First-principles data

VCoO4 (space group #63) | MS-PBEl | calculated minimum direct band gap: 1.414 eV
Zr2TiN (space group Immm), (100) surface, 4.9 Å film | r2SCAN | mean density of states in a window of roughly ±0.2 eV centred on E_F: 0.761 states/eV per atom
IrHf2 (100) surface (space group #139), film thickness 6.5 Å | SG4 | workfunction: 3.6 eV
Pd2V2C (space group #166) | HSE06 | mean density of states in a window of roughly ±0.4 eV centred on E_F: 0.654 states/eV per atom